First-principles data

Within r²SCAN+U, triclinic VHfMg2O6 in P1 is found to have a total magnetic moment per atom of 0.10 μB/atom.

orthorhombic Pd2Mg10Sr in Fmmm was studied in r²SCAN, where its nearest-neighbour bond length d(Mg–Pd) equals 2.78 angstrom, its smallest magnesium–magnesium separation d_min equals 2.88 angstrom and its nearest-neighbour bond length d(Sr–Mg) equals 3.46 angstrom.